When monoclinic I3V in C2/m, monoclinic is calculated with HSE06+D3(BJ), the computed E_gap is 1.48 eV. As measured, I3V (phase not stated) has a band gap of 0.6 eV (bulk).

We ran DFT (r2SCAN) on monoclinic As2BiCa4Mg2Sb in Cm, monoclinic and found that its electron effective mass is 0.33 m_e.